Computed values

## LiSbSe2 [Cmme, No. 67]
r2SCAN results
atomic volume: 23.2 Å³ per atom

## L12 Pt3Mn [Pm-3m, No. 221]
AM05 results
magnetic moment per atom: 1.04 Bohr magnetons per atom
experimental value: saturation moment per atom = 1.03 μB (Cu3Au type, 77 K)

## TiSeTe, 2D form
HSE06 results
remark: doubtful
ionization potential (IP): 5.62 eV

## HfSSe, 2D form, uniaxial ε = +1.6% along the shortest lattice translation
PBE results
EA: 4.99 eV